Computed values

Formula & System & Theory & Remark & Result \\
\hline
bare amorphous InGaZnO4 & Cl atom (bonded to Ti, and to In of the surface) of intact adsorbed TiCl4, coverage 0.86 per nm² & PBEsol ΔSCF on r2SCAN+rVV10 geometries & its lab check passed, but had no case like this; one small patch, and a learned potential made the glass & EB(Cl 2p3/2) (adsorbate-free surface E_vac = 0, calibrated to one experimental line) 204.65 eV \\
clean NiSi(010) slab (Miller indices referred to the Pnma cell with b shortest) & Cl atom (bonded to Ta; Cl-Ta 2.27 Å) of intact adsorbed TaCl5, surface coverage 0.89 nm⁻² & r2SCAN ΔSCF on r2SCAN+rVV10 geometries & its lab check passed, but had no case like this; the thin slab distorts; the surface is metastable, as it has a lower form; at best metastable, as a reacted form is lower & EB(Cl 2p3/2) (EF = 0, calibrated to one experimental line) 198.95 eV \\
bare, unpassivated (0001) surface of the α polymorph of Al2O3 & Cl atom (bonded to Si, and to Al of the surface) of intact adsorbed SiHCl3, surface coverage 0.73 nm⁻² & PBEsol ΔSCF on r2SCAN+rVV10 geometries & its lab check passed, but had no case like this; at best metastable, as a reacted form is lower; a bond of the surface opens & EB(Cl 2p3/2) (adsorbate-free surface E_vac = 0, calibrated to one experimental line) 204.94 eV \\
(2×2)-O/Ru(0001) (0.25 ML, hcp hollow) & Cl atom (bonded to 3 Ru of the surface) of the adsorbed product of the step MoO2Cl2 → MoO2Cl* + Cl*, surface coverage 0.99 nm⁻² & PBEsol ΔSCF on r2SCAN+rVV10 geometries & its lab check passed, but had no case like this; the product may have lower forms & EB(Cl 2p3/2) (EF = 0, calibrated to one experimental line) 198.71 eV \\